Simulation summary

compound & system & method & remark & log10 of the uptake rate on Cu(111) over that on SiO2 (250 °C) & log10 of the uptake rate on Cu(111) over that on SiO2 (400 °C) & log10 of the uptake rate on Cu(111) over that on SiO2 (550 °C) \\
\hline
clean Cu(111) vs. amorphous SiO2 with 4.1 OH/nm² & initial uptake of MoCl5 after the inhibitor acetylacetone (enol) (100 Pa; a full layer wherever it stays), precursor at 10 Pa & transition-state theory on r²SCAN+rVV10 (no better than guessing on published processes) & this method missed its lab check on sticking probabilities; first steps on ideal surfaces, not a film's selectivity; one patch of a glass that a learned potential made; the slab has a lower form; this approach missed its lab check on selectivity; uptake on Cu(111) may be too high; uptake on SiO2 may be too low & 1.0 & 1.8 & 2.2 \\